Simulation summary

According to r2SCAN+rVV10 with HSE06 band edges, a cubic RuAl(111)/trigonal SnS$_{2}$(0001) stack (remark: this method failed a lab check: a barrier's change between two metals on one substrate) has an electron barrier of 0.140 eV and a hole barrier of 2.14 eV.
At the r2SCAN+rVV10 with HSE06 band edges level, P42/mnm IrO2(110) on Fm-3m BaO(100) (remark: this method failed a lab check: a barrier's change between two metals on one substrate) shows an electron barrier of 1.63 eV and a hole barrier of 1.59 eV.
At the r2SCAN+rVV10 with HSE06 band edges level, Im-3m W(110) on P2/c GdTaO4(010) (remark: this method failed a lab check: a barrier's change between two metals on one substrate; 4f levels left out) shows an electron barrier of 0.935 eV and a hole barrier of 4.67 eV.
At the r2SCAN+rVV10 with HSE06 band edges level, P6/mmm YSi2(10-10) on Fddd Sc2Te3(001) (remark: this method failed a lab check: a barrier's change between two metals on one substrate) shows an electron barrier of 0.397 eV and a hole barrier of -0.0685 eV.
At the r2SCAN+rVV10 with HSE06 band edges level, a hexagonal Ti$_{2}$InN(0001)/hexagonal SrIn$_{2}$P$_{2}$(0001) stack, coincidence cell 2 (remark: this method failed a lab check: a barrier's change between two metals on one substrate) shows an electron barrier of 0.597 eV and a hole barrier of 0.406 eV.
According to r2SCAN+rVV10 with HSE06 band edges, a hexagonal Re(0001)/tetragonal Sr$_{2}$TiO$_{4}$(001) stack, coincidence cell 2 (remark: this method failed a lab check: a barrier's change between two metals on one substrate) has an electron barrier of 0.231 eV and a hole barrier of 3.30 eV.
At the r2SCAN+rVV10 with HSE06 band edges level, an orthorhombic MoP$_{2}$(111)/rhombohedral GeTe(11$\bar{2}$0) stack (remark: this method failed a lab check: a barrier's change between two metals on one substrate) shows an electron barrier of 0.482 eV.
According to r2SCAN+rVV10 with HSE06 band edges, a 3C-Ag(111)/trigonal Ho$_{2}$O$_{2}$Se(0001) stack (remark: this method failed a lab check: a barrier's change between two metals on one substrate; 4f levels left out) has an electron barrier of 1.65 eV and a hole barrier of 1.31 eV.
According to r2SCAN with HSE06 band edges, Si(111) covered by WGe$_{2}$ has an electron barrier of 0.677 eV and a hole barrier of 0.442 eV.
According to r2SCAN with HSE06 band edges, AlGaAs$_{2}$(001) covered by Cr (remark: this method failed a lab check: a barrier's change between two contacts on one III–V crystal; this method failed a lab check: a barrier's change between two nitrides or other such compounds on Si or Ge) has an electron barrier of 0.929 eV and a hole barrier of 0.810 eV.
According to r2SCAN+rVV10 with HSE06 band edges, a 3C-Ag(100)/monoclinic Ba$_{2}$ZnO$_{3}$(001) stack (remark: this method failed a lab check: a barrier's change between two metals on one substrate) has an electron barrier of 1.78 eV and a hole barrier of 2.69 eV.
At the r2SCAN+rVV10 with HSE06 band edges level, a hexagonal MoP(10$\bar{1}$0)/matlockite-type BaHBr(001) stack (remark: this method failed a lab check: a barrier's change between two metals on one substrate) shows an electron barrier of 2.82 eV and a hole barrier of 1.26 eV.
At the r2SCAN+rVV10 with HSE06 band edges level, Ir(111) on ZrO2(−111) (baddeleyite structure) shows an electron barrier of 2.15 eV.
At the r2SCAN+rVV10 with HSE06 band edges level, a rhombohedral Pt$_{3}$Te$_{4}$(0001)/hexagonal SrAs(10$\bar{1}$0) stack (remark: this method failed a lab check: a barrier's change between two metals on one substrate) shows an electron barrier of 0.0708 eV and a hole barrier of 0.501 eV.
At the r2SCAN+rVV10 with HSE06 band edges level, an orthorhombic Cu$_{3}$Ge(001)/rhombohedral Fe$_{2}$O$_{3}$(0001) stack (remark: this method failed a lab check: a barrier's change between two metals on one substrate) shows an electron barrier of 1.08 eV and a hole barrier of 2.36 eV.
At the r2SCAN+rVV10 with HSE06 band edges level, a 3C-Ag(100)/cubic Cu$_{3}$TaS$_{4}$(100) stack, coincidence cell 4 (remark: this method failed a lab check: a barrier's change between two metals on one substrate) shows an electron barrier of 0.851 eV and a hole barrier of 2.00 eV.